When gaseous RuH(OOSi(OSiH3)3)(chd)(CO)2 (chd: 1,3-cyclohexadiene) is calculated with ωB97X-D3(BJ) (remark: a species has a lower, rearranged form), the electric dipole moment is 6.01 D.
We ran r²SCAN+rVV10//rev-vdW-DF2 on the reaction CHCHCHC* + O* → CCHCHC* + OH* on Ni(111) (remark: the same calculation in rev-vdW-DF2 missed its lab check) and found that its transition-state energy relative to the separately adsorbed reactants is 1.48 eV.
When the point defect Os_Al in alpha-Al2O3 (total magnetization (μB): 3 for q = +2, 2 for q = +1) is calculated with HSE (remark: such values missed their lab check), the reorganization energy in charge state +2, from the optimized geometry of charge state +1 is 1.04 eV, the S_HR in charge state +2, from the geometry of charge state +1 is 12, the effective mode energy in charge state +2, one-dimensional +2/+1 configuration coordinate is 78 meV, the reorganization energy in charge state +1, from the optimized geometry of charge state +2 is 1.05 eV, the S_HR in charge state +1, from the geometry of charge state +2 is 12 and the effective mode energy in charge state +1, one-dimensional +2/+1 configuration coordinate is 78 meV.
We ran r²SCAN on the point defect Au_Hf in ordered Hf0.5Zr0.5O2 (Pc) (polar o-phase, (001) planes stacked Hf/Zr/Hf/Zr, q = -1) and found that its Bader effective charge of an individual Hf atom at a distance of 4.8 Å from the defect center is 2.66 e.
We ran PBE0-D3(BJ)//ωB97X-D3(BJ) on AsO⁺ formation from gas-phase AsOF (e⁻ + AsOF → AsO⁺ + F + 2e⁻) (remark: not checked against measurements) and found that its E_th (thermochemical, 0 K) is 13.22 eV.
We ran ωB97M-V//ωB97X-D3(BJ) on gaseous Ta(NtBu)(NMe2)2⁺ (cation of: (tert-butylimido)bis(dimethylamido)tantalum) and found that its ground-state spin multiplicity (2S + 1) is 1.
When interstitial Co inside the layer in free-standing monolayer 2H-MoSe2 is calculated with r²SCAN+rVV10 (remark: the same atoms are lower as another defect; not checked against measurements), the neutral formation energy referenced to hcp Co is 3.16 eV.
We ran HSE06-D3(BJ)//r²SCAN+rVV10 on the reaction O-H* + Hf(NMe2)4 → O-Hf(NMe2)3* + HNMe2 (Hf(NMe2)4 = tetrakis(dimethylamido)hafnium) at a full inhibitor layer of butanethiol (bound by BuSH + OH* → C4H9S* + H2O; 2.7 per nm²), less one molecule per cell, on OH-terminated amorphous TiO2 (4.1 OH nm⁻²) (1.46 nm² periodic slab model) (remark: not checked against measurements; one patch of a glass that a learned potential made) and found that its ΔE_rxn (separated reactants → adsorbed products) is -2.68 eV and its reaction energy including product desorption, relative to the separated reactants is -1.93 eV.
When the gas-phase dissociation AlCl(NH3)⁺ → AlCl⁺ + NH3 is calculated with ωB97M-V//ωB97X-D3(BJ) (remark: not checked against measurements), the dissociation energy at 0 K is 2.37 eV.
When polar orthorhombic (Pca21) HfO2 with Ce on 6.25% of the cation sites (clamped to the polar phase's (111) plane at -3% biaxial strain, in its own lowest orientation, one quasi-random Hf30Ce2O64 cell) is calculated with HSE06 on r²SCAN+rVV10 geometries (remark: not checked against measurements), the relative energy with respect to the ferroelectric Pca2_1 film is -0.9 meV per formula unit.
We ran r²SCAN on the 11 non-hydroxyl O atoms (those within 4 Å of the defect) at interstitial H (charge +1; as a hydroxyl; nearest metals In at 2.5 Å, In at 2.5 Å, In at 3.0 Å, In at 3.0 Å and In at 3.0 Å) in amorphous In-Ga-Zn oxide (In:Ga:Zn = 5:1:3) (remark: not checked against measurements; a learned potential made the glass; without the cell's charged background, about 0.2 eV higher per unit of positive charge) and found that its average defect-induced change in the initial-state O 1s binding energy of the same atoms is 0.04 eV.
When an individual Al atom on an uncovered MgO(100) substrate (no chemical reaction with the support) is calculated with rev-vdW-DF2 (remark: the same calculation in r2SCAN+rVV10 missed its lab check), the adatom adsorption energy vs. free atom, sign chosen so that positive means bound is 1.24 eV.
When a free-standing 0.53 nm thick (001) film of TiSi2 (Cmcm) (3 atomic layers) is calculated with RPBE on rescaled r²SCAN geometries (remark: this method missed its lab check on elements' work functions), the workfunction ϕ is 4.32 eV.
When an O atom (bonded to 3 In; to 3 In and 1 Ga without the defect; 2.55 Å from the defect) at an O vacancy (charge +2; the missing O was bonded to 2 In and 1 Ga; nearest metals In at 2.0 Å, In at 2.2 Å, Ga at 2.3 Å, In at 3.6 Å and Zn at 3.8 Å) in non-crystalline In–Ga–Zn oxide with [In]:[Ga]:[Zn] = 10:1:1 is calculated with r²SCAN (remark: not checked against measurements; a learned potential made the glass; includes a lasting rearrangement of the glass; without the cell's charged background, about 0.2 eV higher per unit of positive charge; with the core hole its sign may differ), the initial-state chemical shift of the O 1s binding energy from its mean in the defect-free film is -0.08 eV and the initial-state chemical shift of the O 1s XPS binding energy from the same atom's defect-free value is 0.03 eV.
When [Sr(HPO4)(H2O)7] in aqueous solution (square antiprismatic, singlet, ligand bound by 1 phosphoryl O, protonated at phosphoryl O; ligand, in any protonation state: phosphate) is calculated with ωB97M-V/SMD//B3LYP-D4 with no outer waters, the orbital energy of the HOMO is -9.584 eV, the E_LUMO (possibly a diffuse state) is 0.394 eV, the continuum solvation free energy ΔG_solv is -311.8 kJ mol⁻¹ and the dipole moment μ is 27.15 D.
When the point defect H_i in zinc blende Ge0.5Si0.5 (F-43m) (ordered structure, +1 charge state, defect concentration 1×10²⁰ cm⁻³, 300 K, RTA, electron-phonon scattering neglected) is calculated with PBEsol (partly with r²SCAN force constants) + T-matrix and Boltzmann transport (remark: the same calculation in r2SCAN missed its lab check on dopants that give free carriers; the real, disordered material conducts heat much less well; rough, as an atom is too loosely held to be harmonic), the phonon frequency f_50 at 50% of the accumulated κ_ph is 1.6 THz and the phonon MFP at 50% thermal conductivity accumulation is 810 nm.
When a Zn atom (bonded to 4 O; to 3 O without the defect; 3.67 Å from the defect) at an O vacancy (charge +2; the missing O was bonded to 2 In, 1 Ga and 1 Zn; nearest metals Ga at 2.2 Å, In at 2.3 Å, In at 2.6 Å, Zn at 3.7 Å and Zn at 3.7 Å) in low-density amorphous InGaZnO4 (5.53 g/cm³) is calculated with r²SCAN (remark: not checked against measurements; a learned potential made the glass; includes a lasting rearrangement of the glass; without the cell's charged background, about 0.2 eV higher per unit of positive charge; with the core hole its sign may differ), the initial-state chemical shift of the Zn 1s binding energy from its mean in the defect-free film is 0.17 eV and the initial-state chemical shift of the Zn 1s XPS binding energy from the same atom's defect-free value is -0.88 eV.
When the carbon-depositing step CH3C* → CH3* + C* on mixed nitrogen/titanium-terminated TiN(100) is calculated with rev-vdW-DF2, the d_TS(C–C) of the breaking bond is 2.30 Å, the magnitude of the imaginary vibrational wavenumber at the saddle point, slab kept rigid is 314 1/cm, the transition-state net Bader charge of the adsorbate is -0.24 e and the zero-point vibrational energy correction to the forward reaction barrier is -0.10 eV.
We ran scalar-relativistic LDA on an isolated pair of neutral Ag and Te atoms (lowest electronic state found, relative to the separate atoms) (remark: not checked against measurements) and found that its interaction energy at a separation of 1.4 Å is 43.75 eV, its interaction energy at a separation of 1.5 Å is 27.11 eV, its interaction energy at a separation of 1.6 Å is 16.34 eV, its interaction energy at a separation of 1.8 Å is 4.721 eV, its interaction energy at a separation of 2 Å is -0.202 eV and its interaction energy at a separation of 2.2 Å is -2.144 eV.
When the reaction OH* + toluidine → C7H8N* + H2O (toluidine = p-toluidine) on OH-terminated amorphous SiO2 (4.1 OH nm⁻²) (1.45 nm² periodic slab model) is calculated with r²SCAN+rVV10 (remark: this method missed its lab check on barriers; one patch of a glass that a learned potential made; the slab has a lower form), the ΔE‡ (from the adsorbed state) is 1.71 eV and the ΔE_TS (vs. separated reactants) is 0.57 eV.
We ran HISS + transition-state theory with r²SCAN prefactors on hydrogen interstitial defect in a-In-Ga-O, In/Ga = 1/1 (site-averaged value) (remark: a learned potential made the glass; not checked against measurements; in r2SCAN it would probably ionise first at some sites) and found that its base-10 logarithm of the transition-state-theory rate (per second) of the lowest-barrier H hop between metal neighbors, q = -1, 100 °C is 0.8, its base-10 logarithm of the transition-state-theory rate (per second) of the lowest-barrier H hop between metal neighbors, q = -1, 250 °C is 4.3 and its base-10 logarithm of the transition-state-theory rate (per second) of the lowest-barrier H hop between metal neighbors, q = -1, 400 °C is 6.3.
When the oxidation of the Si-Si bond in the SiGe cluster model SiH2(OH)-Si(SiH3)(GeH3)2 by aqueous H2O2 (1 M etchant, +3 explicit H2O, multi-step oxidation) is calculated with PBE0-D3(BJ)/SMD//B3LYP-D4 (remark: this method missed its lab check), the activation free energy at 25 °C (largest rise from the reactants or any earlier minimum) is 75.9 kJ mol⁻¹ and the log10(k_Eyring/s⁻¹) per bond at 25 °C with 1 mol/L etchant is -0.5.
We ran scalar-relativistic CCSD(T) on an isolated Sn⁰–W⁰ atom pair (lowest-energy electronic solution found, vs. two non-interacting atoms) (remark: not checked against measurements; lacks spin-orbit coupling, which matters here) and found that its interaction energy at a separation of 1.1 Å is 183.0 eV, its interaction energy at a separation of 1.2 Å is 120.4 eV, its interaction energy at a separation of 1.3 Å is 79.43 eV, its interaction energy at a separation of 1.4 Å is 52.29 eV, its interaction energy at a separation of 1.5 Å is 34.10 eV and its interaction energy at a separation of 1.6 Å is 22.01 eV.
We ran r²SCAN-D4/SMD//B3LYP-D4 on the aqueous TaO(OH)2-OTaO(OH)2 + H3PO4 reaction (Ta–O cleavage, Ta2O5 cluster model) (3 added explicit waters, c(etchant) = 1 mol/L, via initial addition of the new group to the metal) (remark: this method missed its lab check; includes the metal's uptake of water; the metal may hold too few waters; forms with a further bridge, which can be much lower, were left out) and found that its Gibbs free energy of the product complex relative to the separated reactants at 25 °C is -76.5 kJ mol⁻¹.
We ran ωB97M-V//r²SCAN+rVV10 with a CCSD(T) cluster correction on the reaction PH3(g) + H* → PH2* + H2(g) (exchange with a surface group; the two bonds swap partners) at a surface Ge atom on Ge(001)-(2×1):H (2.56 nm² simulation cell) (remark: not checked against measurements) and found that its pre-reaction adsorption energy, negative when bound is -0.30 eV, its E_rxn (separated products vs. separated reactants) is -0.29 eV, its energy of reaction from isolated reactants to adsorbed products, before any product desorbs is -0.33 eV and its energy of desorption of the gaseous product is 0.04 eV.
We ran r²SCAN on wurtzite Al0.67Sc0.33N with substitutional Ti (8.33% of cations) and substitutional C (8.33% of anions) (stress-free, Al28Sc16Ti4C4N44 SQS supercell, one configuration) and found that its low-frequency dielectric constant for E ⊥ c, clamped cell is 10.55 and its static dielectric constant parallel to c at constant strain, ε_∥^S is 15.54.
We ran ωB97M(2)//PBE0-D3(BJ) on the gas-phase reaction ZnH2 + HF → ZnHF + H2 (remark: not checked against measurements; the barrier from the reactants' complex may be much higher) and found that its one-step barrier height in enthalpy at 298 K with respect to the free reactants is 33.7 kJ mol⁻¹.
When the reaction Ru(CH2CHCHCH2)(PhEt)* → Ru(PhEt)* + CH2CHCHCH2* on Ru(0001) (PhEt: ethylbenzene) is calculated with RPBE//rev-vdW-DF2 (remark: DFT didn't follow the whole path), the intrinsic activation energy of the surface step, from the adsorbed reactant is 0.87 eV and the transition-state energy referenced to the vapor-phase reactant is 0.46 eV.
When the etch step CCl4(g) → CCl3 (on 2 Pd) + Cl (on 3 Pd), where the CCl3 is held only through its Cl, with no bond from its C to the surface (CCl4 breaking its C-Cl bond) on adsorbate-free Pd(111) (in-plane supercell area: 1.05 nm2) is calculated with r²SCAN+rVV10 (remark: a far lower form of the product probably exists; r2SCAN+rVV10's magnetism here may be an artefact), the ZPE correction to the reaction energy (separated reactants → product) is -0.02 eV.
When an O atom (bonded to 2 In, 1 Ga and 1 Zn; 3.06 Å from the defect) at an O vacancy (charge 0; the missing O was bonded to 2 In and 2 Zn; nearest metals In at 1.7 Å, Zn at 2.1 Å, In at 2.2 Å, Zn at 2.6 Å and Ga at 3.2 Å) in non-crystalline In–Ga–Zn oxide with [In]:[Ga]:[Zn] = 3:1:1 is calculated with LAK on r²SCAN geometries (remark: such values missed their lab check; a learned potential made the glass), the ¹⁷O quadrupole coupling constant (C_Q) is 1.50 MHz.
When MoF2Cl3⁺ formation from gas-phase MoF3Cl3 (e⁻ + MoF3Cl3 → MoF2Cl3⁺ + F + 2e⁻) is calculated with CCSD(T)//ωB97X-D3(BJ) (remark: not checked against measurements; some of this molecule's thresholds have a large triples correction), the E_th (thermochemical, 0 K) is 12.36 eV.
When Be_In at the P core of the 30° Shockley partial dislocation in InP (F-43m) (Burgers vector 1/6⟨112⟩, line along ⟨110⟩, glide plane (111), core structure: glide set, with its core atoms paired along the line, one defect per 16.7 Å of line) is calculated with r²SCAN, the d_NN(Be) at the dislocation core, q = -1 is 2.19 Å, the Loewdin partial charge of the beryllium atom at the dislocation core, for overall defect charge -1 is 1.38 e, the distance r from the core center, most stable site, charge state -1 is 6.5 Å and the percentage excess in Voronoi volume, in the pristine core, at its preferred site in charge state -1 is -2.6 %.